Crystal	Symmetry	Functional	Volume per atom [A^3/atom]
ZnPt5	C2/m	HSE06	14.9